Computed values

monoclinic ZrO2, Hf_Zr-N_O, charge +2, spin 1/2, on the O site with 3 Zr at a mean 2.09 Å, about C1 symmetry, nucleus: O with 1 N at 1.38 Å and 3 Zr at 2.29 to 2.31 Å, 1.38 Å from the atom with the most spin by PBEsol on HSE06 geometries => isotropic hyperfine parameter a for ¹⁷O -6.40 MHz, anisotropic part b of the ¹⁷O hyperfine interaction (A∥ = a_iso + 2b) -24.2 MHz, electric quadrupole interaction constant eQV_zz/h of O-17 -10.5 MHz, spin density integrated over the atom's Voronoi cell 0.142 electrons
Hf1 O2 [Pca2_1, no. 29], O_i-O_i, charge +1, spin 1/2, about C1 symmetry, nucleus: O with 3 Hf at 2.06 to 2.18 Å, 3.36 Å from the atom with the most spin by PBEsol on HSE06 geometries (remark: this charge is never the stable one; the electron may be partly the host's own) => isotropic hyperfine parameter a for ¹⁷O -2.93 MHz, anisotropic part b of the ¹⁷O hyperfine interaction (A∥ = a_iso + 2b) -4.06 MHz, electric quadrupole interaction constant eQV_zz/h of O-17 1.46 MHz, spin density integrated over the atom's Voronoi cell 0.025 electrons